Calculated properties

crystal & space group & method & incompressibility [GPa] \\
\hline
Eu2AgAuSb2 & P-6m2, #187 & DFT (r2SCAN) & 53 \\
ScIrPt2 & P4/mmm, #123 & DFT (r2SCAN) & 236 \\